First-principles data

antipolar orthorhombic (Pbca) ZrO2 with Sm on 12.5% of the cation sites and compensating vacancies on 3.12% of the O sites, stress-free, one quasi-random Zr28Sm4O62 cell; r2SCAN (remark: not checked against measurements); shortest pseudocubic lattice parameter 5.124 Å; intermediate axis length of the pseudocubic unit cell 5.175 Å; long-axis lattice parameter of the pseudocubic cell 5.269 Å
a-InGaZnO4 (cooling rate 3 K/ps), O atom (neighbours Ga at 1.85 Å (which has 4 O), In at 2.09 Å (6 O), In at 2.20 Å (6 O)), pristine structure from quench run 4, 1 eV line broadening, absolute energy scale set by the measured peak of ZnO; r2SCAN with half a core hole (remark: such values missed their lab check; a learned potential made the glass); leading-edge position of the O K-edge XAS at σ_abs = 0.25 Mb 531.51 eV; centroid energy of the O K-edge absorption spectrum between 528 and 548 eV 538.86 eV; energy position of peak 1 of 5 in the O K-edge X-ray absorption near-edge structure 533.2 eV; O K-edge absorption peak energy (2nd of 5 peaks) 536.6 eV; oxygen K-edge NEXAFS peak position (3rd peak out of 5) 540.0 eV; O K-edge XAS peak position (4th of 5 peaks) 543.3 eV
the reaction Al(dmap)Cl* → Al(dmap)* + Cl* on Al/Ni-terminated NiAl(110), dmap: 1-dimethylamino-2-propoxide; RPBE//rev-vdW-DF2 (remark: this method puts whole depositions too far uphill); reaction energy E_rxn, non-interacting separate adsorbates 0.73 eV
hydroxylated β-Ga2O3(010), with 5.8 terminal OH and 5.8 bridging OH per nm², after adsorbing 0.7 HF per nm², reaction HF(g) → HF(surface, split or whole), 1.37 nm² cell; RPBE//r2SCAN+rVV10 (remark: not checked against measurements); average reaction energy from zero to this coverage -0.76 eV
amorphous Al2O3 sandwiched between W(110) electrodes with 6.2 additional O atoms/nm², model's 4 O atoms bonded to two W and one Al in the amorphous Al2O3 in a stack; PBEsol on r2SCAN geometries (remark: atoms' shifts narrowly missed their lab check; one small model of the interface; the stack has a lower, rebuilt form; the shift's zero is unsure by a few tenths of an eV); average initial-state O 1s core-level shift relative to the mean line in amorphous Al2O3 3 to 5.5 Å from the metal 0.15 eV; lowest O 1s binding energy shift without final-state screening, with zero at the mean line in amorphous Al2O3 at a distance of 3 to 5.5 Å from the metal 0.00 eV; highest oxygen 1s core-level binding-energy shift (initial state) from the average over the amorphous Al2O3 region 3 to 5.5 Å from the metal 0.24 eV
α-AlF3(01-12) with a single AlF3 ad-unit, reaction AlH* + F* + SiH4(g) → AlH2* + SiH3F(g) at the added Al atom (originally bonded to 5 F), 1.92 nm² surface cell; rev-vdW-DF2//r2SCAN+rVV10 (remark: not checked against measurements; a state may be metastable); reaction energy of the ligand's uptake 1.03 eV
free-standing (001) slab of monoclinic (P21/c) Hf0.5Zr0.5O2 with 3 cation layers, clean surfaces, Hf and Zr occupying alternate lattice planes; LDA on r2SCAN+rVV10 geometries (remark: not checked against measurements; it may have no barrier to the lower form; only metastable); γ_surf (mean of both faces) 2.05 J/m2; ΔE vs. bulk monoclinic (P21/c) 1137.1 meV per cation; absolute difference in E_vac between the top and bottom surfaces 0.30 eV
amorphous In-Ga-Zn oxide (In:Ga:Zn = 2:1:2), O atom (neighbours Zn at 1.98 Å (which has 4 O), In at 2.12 Å (6 O), In at 2.14 Å (3 O); 3.44 Å from the defect) at an O vacancy holding one H (charge 0; as H on metal; the missing O was bonded to 2 In and 1 Ga; nearest metals Ga at 1.6 Å, In at 1.8 Å, In at 3.2 Å, Ga at 3.2 Å and Zn at 3.5 Å); r2SCAN (remark: not checked against measurements; a learned potential made the glass; this form is never the stable one in HSE06); ¹⁷O a_iso -38.0 MHz; smallest-magnitude principal value of the ¹⁷O hyperfine tensor -23.2 MHz; ¹⁷O HFC tensor principal value of intermediate magnitude -23.6 MHz; largest-magnitude principal component of the oxygen-17 hyperfine interaction -67.3 MHz
gaseous MnBr(CO)4, name: bromotetracarbonylmanganese; r2SCAN-D4//ωB97X-D3(BJ) (remark: not checked against measurements; the double hybrid and the other functionals disagree); VIE 8.87 eV
gas-phase dissociative electron attachment e⁻ + ZnMePh → ZnMe + Ph⁻; PBE0-D3(BJ)//ωB97X-D3(BJ) (remark: not checked against measurements); 0 K thermochemical threshold energy 2.48 eV
rutile TiO2 with 1 Al for Ti and 1 interstitial H in 8 formula units, lowest arrangement found, (110) film clamped to the lattice of SnO2, space group P1; r2SCAN+rVV10 (remark: not checked against measurements); effective co-ordination number of titanium 4.6; largest Ti displacement magnitude u_max from ideal positions 0.38 Å; largest O displacement magnitude u_max from ideal positions 0.34 Å; average length of the bonds to hydrogen 0.984 Å; minimum bond length around H 0.984 Å; effective co-ordination number of hydrogen 1
gas-phase reaction AsOI⁻ → AsI + O⁻; ωB97M-V//ωB97X-D3(BJ) (remark: not checked against measurements); reaction energy for dissociation at 0 K 5.44 eV